DFT results

| Compound | System | Functional | Remark | Oxygen-17 quadrupolar coupling C_Q [MHz] | Asymmetry parameter η of the electric field gradient tensor |
|---|---|---|---|---|---|
| InGaZnO₄ in the amorphous phase | O atom (bonded to 2 In and 2 Ga; to 2 In and 1 Ga without the defect; 3.55 Å from the defect) at interstitial H (charge +1; as a hydroxyl; nearest metals Ga at 2.5 Å, In at 2.7 Å, In at 2.8 Å, Ga at 3.1 Å and In at 3.1 Å) | r²SCAN | such values missed their lab check; a learned potential made the glass | 3.86 | 0.28 |